LaAcBiN (space group P4/nmm) was studied in DFT-HSE06, where its calculated energy gap equals 0.22 eV.
Within DFT-r2SCAN, MgCo₄Ga₁₁ (space group P2/m) is found to have an ε1 at 633 nm of 14 and an Im(ε) at 633 nm of 20.
BaYZn2Ge2 (space group P63/mmc) was studied in DFT-r2SCAN, where its perceptual lightness L* equals 73, its a* value equals 3, its CIELAB b* equals 9 and its CIELAB chroma C* equals 9.
Within DFT-r2SCAN, Ca2Pd4AuAs3 (space group P-4m2) is found to have a ρ_calc of 8.01 g cm⁻³.
CsBe2UF8 (space group R32) was studied in r2SCAN+U, where its net spin moment equals 0.25 μB/atom.
Sc2GeS (space group R-3m) was studied in DFT-r2SCAN (remark: metallic, and in good metals electrons carry most of the heat), where its electronic thermal conductivity LσT at room temperature (Wiedemann–Franz) equals 28 W/m·K, its B/G equals 1.66, its speed of sound (longitudinal) equals 6.09 km/s, its vt equals 3.52 km/s, its Debye-averaged speed of sound equals 3.91 km/s, its Debye temperature equals 433 K and its κL,min equals 1.0 W/m·K.
Within DFT-r2SCAN, scandium metaphosphate (space group Cc) is found to have a bulk modulus K of 49 GPa.
Within r2SCAN+rVV10, Sb₁₆Se₂₁S₃ (space group P1̄) is found to have a mean Bader basin volume V_Bader of Sb of 23.9 Å3, a mean Bader basin volume V_Bader of Se of 30.4 Å3 and a mean Bader basin volume V_Bader of S of 27.4 Å3.